Computed values

Pd2Si in P-62m, Ni on Pd's site, the lowest of the inequivalent sites; RPBE on r2SCAN geometries (remark: not checked against measurements); dissolution energy of Ni with elemental bulk Ni and Pd as reference states 0.27 eV
amorphous Ni$_{55}$W$_{45}$ with one added V atom, largest interstitial voids as initial sites, relaxed, arithmetic mean over sites; r2SCAN (remark: not checked against measurements; a learned potential made the glass); insertion energy relative to bulk V -0.24 eV; dissolution energy at the saddle point of the lowest-barrier hop, relative to bulk V 2.20 eV
one extra Sn atom in carbon-doped silicon oxide (SiCOH) with a 1:3 methyl-to-Si ratio, total charge +2, E$_{F}$ halfway between the band edges, sample mean over cells with the metal at each cell's lowest-energy site; PBEsol on r2SCAN geometries (remark: not checked against measurements; the glass is a bond-switching model); insertion energy relative to bulk Sn 3.41 eV; E$_{sol}$ (ref. free Sn atom) -0.16 eV
tetragonal NbAl3 in I4/mmm, substitutional Bi on the Al site, most favorable crystallographically distinct site; PBEsol on r2SCAN geometries (remark: not checked against measurements); dissolution energy of Bi with elemental bulk Bi and Al as reference states 2.19 eV
TaB$_{2}$ in P6/mmm, No. 191, Ta-site vanadium; PBEsol on r2SCAN geometries (remark: not checked against measurements); dissolution energy of V with elemental bulk V and Ta as reference states -0.14 eV
NbC in Fm-3m, No. 225, Ga$_{Nb}$; PBEsol on r2SCAN geometries (remark: not checked against measurements; the ideal crystal is unstable in this method); dissolution energy of Ga with elemental bulk Ga and Nb as reference states 4.06 eV
Ni$_{3}$Si in Pm-3m, No. 221, Bi$_{Ni}$, chemical potentials bounded by the elemental phases or spontaneous vacancy formation, competing compounds not considered; PBEsol on r2SCAN geometries (remark: not checked against measurements); solution energy of Bi under Ni-rich conditions, relative to bulk Bi 4.03 eV; solution energy of Bi under Si-rich conditions, relative to bulk Bi 3.33 eV
HfC in Fm-3m, No. 225, one Cl atom captured by the C monovacancy, Cl coordinated by 6 Hf, vacancy formation energy included, Cl from HCl releasing H$_{2}$, removed C referenced to elemental C; r2SCAN (remark: not checked against measurements); solution energy without ZPE correction 1.30 eV; solution energy E$_{sol}$ including zero-point energy 1.31 eV
added Ba atom in a-Si$_{2}$N$_{2}$O, total charge +2, E$_{F}$ halfway between the band edges, sample mean over cells with the metal at each cell's lowest-energy site; HSE06 on r2SCAN geometries (remark: not checked against measurements; a learned potential made the glass); E$_{sol}$ (ref. free Ba atom) -3.46 eV
Sn atom dissolved interstitially in amorphous SiOCN with 11% H content, charge state 0, averaged over the lowest-energy site in each cell; DD-PBE0 on r2SCAN geometries (remark: not checked against measurements; the glass is a bond-switching model); E$_{sol}$ (ref. free Sn atom) -1.62 eV
TiC in Fm-3m, No. 225, Nb$_{i}$; r2SCAN (remark: not checked against measurements; it pushes an atom of Ti off its site); heat of solution of Nb from bulk niobium 7.86 eV
TiSi$_{2}$ in Cmcm, No. 63, Ni$_{i}$; RPBE on r2SCAN geometries (remark: not checked against measurements); heat of solution of Ni from bulk nickel 0.00 eV
CoSi$_{2}$ in Fm-3m, No. 225, K$_{Si}$, chemical potentials bounded by the elemental phases or spontaneous vacancy formation, competing compounds not considered; r2SCAN (remark: not checked against measurements); solution energy of K under Co-rich conditions, relative to bulk K 5.63 eV; solution energy of K under Si-rich conditions, relative to bulk K 6.24 eV
an extra Pt atom in amorphous Mo2C, relaxed from the largest voids, mean over sites; RPBE on r2SCAN geometries (remark: not checked against measurements; a learned potential made the glass); insertion energy relative to bulk Pt 0.75 eV
extra molybdenum atom in a low-density model of amorphous SiO$_{2}$, total charge +1, E$_{F}$ halfway between the band edges, sample mean over cells with the metal at each cell's lowest-energy site; r2SCAN+rVV10 on r2SCAN geometries (remark: not checked against measurements; the glass is a bond-switching model); insertion energy relative to bulk Mo 4.32 eV; E$_{sol}$ (ref. free Mo atom) -1.67 eV
Ti$_{2}$AlN in P6$_{3}$/mmc, No. 194, one F atom captured by the Ti monovacancy, 1 Al and 2 Ti around the F atom, energy to form the vacancy counted, F$_{2}$ gas as the F source, removed Ti placed in a pure Ti reservoir; RPBE on rescaled r2SCAN geometries (remark: not checked against measurements); solution energy without ZPE correction 0.28 eV; heat of solution with the ZPE correction calculated in r2SCAN 0.32 eV